Calculated properties

r2SCAN gives AlAuSc [Pnma, #62] a ⟨ε_2^inter⟩ (800–2500 nm) of 31.